RPBE//rev-vdW-DF2 predicts that the reaction Mo(acac)3(g) + 9/2 CH3CH2OH(g) → Mo(s) + 21/2 CH3CHO(g) + 3/2 C2H4(g) (acac: acetylacetonate) (remark: this method missed its lab check, putting depositions too far uphill) has an electronic reaction energy of 5.03 eV, a reaction free energy with each gas at 1 bar (200 °C) of -1.41 eV, a reaction free energy with each gas at 1 bar (300 °C) of -2.56 eV and a reaction free energy with each gas at 1 bar (400 °C) of -3.70 eV.
rev-vdW-DF2 predicts that RuF5 + 5/6 (CH3)3CNH2 → Ru + 5/6 CH3CCH + 5/6 HCN + 5 HF (Ru solid, all other species in the gas phase) (remark: this method missed its lab check, putting depositions too far uphill) has an electronic reaction energy of 0.14 eV, a reaction free energy with each gas at 1 bar (200 °C) of -3.43 eV, a reaction free energy with each gas at 1 bar (300 °C) of -4.11 eV and a reaction free energy with each gas at 1 bar (400 °C) of -4.79 eV.